First-principles data

O12W3Y2 (R32) (element: O, temperature: 1200, vacancies: 2) was studied in PET-MAD, by classical dynamics (remark: an upper limit), where its log10 of the O tracer diffusion coefficient (or its upper bound) at 1200 K with 2% O vacancies, from MD with a universal interatomic potential equals -6.57 cm²/s and its log10 partial ionic conductivity of oxygen at 1200 K with 2% of O sites unoccupied (MD with a universal ML force field, value or upper bound) equals -1.01 S/cm. BaO3Pb (Pnma) (element: O, temperature: 1200, vacancies: 2) was studied in PET-MAD, by classical dynamics, where its log10 of the O tracer diffusion coefficient (or its upper bound) at 1200 K with 2% O vacancies, from MD with a universal interatomic potential equals -6.62 cm²/s, its log10 partial ionic conductivity of oxygen at 1200 K with 2% of O sites unoccupied (MD with a universal ML force field, value or upper bound) equals -1.16 S/cm and its Arrhenius activation energy of oxygen diffusivity with 2% of oxygen sites unoccupied from MD simulations using a foundation potential equals 0.62 eV. Ca2Sb2O7 (Fd-3m) (element: O, temperature: 1200, vacancies: 2) was studied in PET-MAD, by classical dynamics (remark: an upper limit), where its log10 of the O tracer diffusion coefficient (or its upper bound) at 1200 K with 2% O vacancies, from MD with a universal interatomic potential equals -8.34 cm²/s and its log10 partial ionic conductivity of oxygen at 1200 K with 2% of O sites unoccupied (MD with a universal ML force field, value or upper bound) equals -2.87 S/cm. Ba3O5Ti (I4/mcm) (element: O, temperature: 1200, vacancies: 2) was studied in PET-MAD, by classical dynamics (remark: an upper limit), where its log10 of the O tracer diffusion coefficient (or its upper bound) at 1200 K with 2% O vacancies, from MD with a universal interatomic potential equals -8.13 cm²/s and its log10 partial ionic conductivity of oxygen at 1200 K with 2% of O sites unoccupied (MD with a universal ML force field, value or upper bound) equals -2.89 S/cm.